Computed values

Compound  Case  Functional  Remark  Frozen-atom removal energy (to take neutral F far away with every atom frozen) [eV]
aminated monoclinic HfO2(001), with 3.8 bridging NH2 and 3.8 bridging OH per nm², then modified (added HF: 0.9 per nm²)  recoil ejection of F from the surface, kick along the outward normal to the F atom, which has 2 F-Hf bonds to the surface and lies 1.60 Å below the highest atom, 1.06 nm² cell at 0 K  r2SCAN  not checked against measurements  7.45